Simulation summary

LuNi2Si2 (I4/mmm) | DFT-r2SCAN (remark: not checked against measurements) | total Fermi surface area, summed over both spins 31.5 Å⁻² | average carrier speed at the Fermi level 5.39 ×10⁵ m/s | density of states at the Fermi level 0.634 states/(eV atom)
Mo at the Σ11 (113)[1-10] symmetric tilt grain boundary in fcc Ir, substituting for Ir, 8.16 solute atoms per nm² | PBEsol + SOC + Landauer transport (remark: the same calculation in r2SCAN missed its lab check on pure metals' clean boundaries; the solute hardly binds there; the solute's site lies off the boundary plane; may not be converged) | excess specific resistance relative to the clean boundary 0.429 fΩ m² | RA 0.757 fΩ m² | mean electron reflectivity 59.5 % | areal Landauer conductance 0.7858 ×10¹⁵ S/m²
gas-phase ion-pair formation e⁻ + SnMeI3 → SnI3⁻ + CH3⁺ + e⁻ | ωB97M-V//ωB97X-D3(BJ) (remark: not checked against measurements) | thermochemical threshold at 0 K 8.47 eV
OH-terminated α-quartz SiO2(0001) with 9.7 OH nm⁻² as geminal silanols, C atom (bonded to 3 H and Al; one of 3 alike) of intact adsorbed AlMe3, surface coverage 0.70 nm⁻² | r2SCAN ΔSCF on r2SCAN+rVV10 geometries (remark: its lab check passed, but had no case like this) | C 1s XPS peak position on a binding-energy scale zeroed at the adsorbate-free surface's vacuum level and calibrated with one measured line 288.30 eV